Q: What does HSE06 give for the (11-20) surface of Mg2NiSi in P63/mmc (8.2 Å film)?
A: The work function φ is 4.1 eV.

Task: estimate the LDA result for the (100) surface of SrMg2AuGa in I4mm (4.4 Å film).
Answer: work function φ 3.1 eV

Task: estimate the HSE12 result for a (001)-oriented surface of HfCrAl₄ in Pmma (t_film = 13.1 Å).
Answer: work function φ 4.2 eV

Task: estimate the PBEsol result for a (100)-oriented surface of AgAuCuSn in P2₁/m (t_film = 10.2 Å).
Answer: work function φ 4.5 eV

Task: estimate the PBEsol result for a (112̄0)-oriented surface of CaPtZn₂ in R3m (t_film = 6.5 Å).
Answer: work function φ 3.5 eV

Task: estimate the vdW-DF-C09 result for a (010)-oriented surface of PtNi₂Cu₃ in Cm (t_film = 7.8 Å).
Answer: work function φ 4.5 eV

Task: estimate the HSE06 result for the (0001) surface of Ag3Zn3Al in P63/m (11.1 Å film).
Answer: work function φ 4.6 eV

Task: estimate the r2SCAN result for a (0001)-oriented surface of ZrTi₂Ni₉ in R3̄m (t_film = 12.5 Å).
Answer: work function φ 5.0 eV

Task: estimate the GAM result for substitutional Sc on the Hf site in a sheet of HfSn₂Se₆ (1-in-4 replacement).
Answer: work function φ 6.1 eV

Task: estimate the PBEsol result for a (100)-oriented surface of Au₃Ge₂ in P1̄ (t_film = 9.8 Å).
Answer: work function φ 4.7 eV

Task: estimate the r2SCAN result for a (001)-oriented surface of IrPtGe₂ in P2₁/m (t_film = 12.4 Å).
Answer: work function φ 4.5 eV

Q: What does LDA give for a (101) surface slab of Rh₅Zn (slab thickness ca. 10 Å, Miller indices {331} in the underlying cubic lattice, Co substitution at the outermost Rh positions)?
A: The work function φ is 4.5 eV.

Q: What does HSE03 give for a (112̄0) surface slab of PdNi (thickness of about 8 Å, with substitution of the outermost Pd by Ru) (remark: doubtful)?
A: The work function φ is 4.1 eV.

Q: What does r2SCAN give for a (110)-oriented surface of WRuGe₂ in Fm3̄m (t_film = 8.6 Å)?
A: The work function φ is 4.5 eV.

Task: estimate the PBEsol result for the (11-20) surface of V3Ru3Ga2 in R3m (10.5 Å film).
Answer: work function φ 4.7 eV

Q: What does PBEsol give for a (112̄0)-oriented surface of LiCaSn in P6̄m2 (t_film = 4.9 Å)?
A: The work function φ is 3.1 eV.

Task: estimate the LDA result for the (010) surface of Rh4NiZn in C2/m (7.9 Å film).
Answer: work function φ 4.5 eV

Q: What does BEEF-vdW give for a (112̄0)-oriented surface of Ti₂GaN in R3m (t_film = 4.4 Å)?
A: The work function φ is 3.7 eV.

Q: What does vdW-DF-C09 give for a (110)-oriented surface of Ti₄MoCo₃ in P4/mmm (t_film = 4.3 Å)?
A: The work function φ is 3.9 eV.

Task: estimate the rVV10 result for a freestanding sheet of Sn₃CuO₄ in Amm2 (1L nanosheet) (remark: doubtful).
Answer: work function φ 4.7 eV

Q: What does HISS give for a (110)-oriented surface of ordered Hf₀.₅Zr₀.₅Ga in I4₁md (t_film = 6.8 Å)?
A: The work function φ is 4.6 eV.

Q: What does rev-vdW-DF2 give for a (100)-oriented surface of Ta₄Ga₂N in Pbam (t_film = 10.8 Å)?
A: The work function φ is 4.6 eV.

Task: estimate the PBEsol result for a (101̄0)-oriented surface of HfCoAl in P6̄2m (t_film = 11.8 Å).
Answer: work function φ 4.1 eV

Task: estimate the HSE06 result for a (100)-oriented surface of Ge₂C in I4̄m2 (t_film = 3.5 Å).
Answer: work function φ 4.7 eV